Simulation summary

At the r2SCAN+rVV10 level, AlCo2Ni in P4/mmm, tetragonal shows a volume of 11.2 Å³ per atom.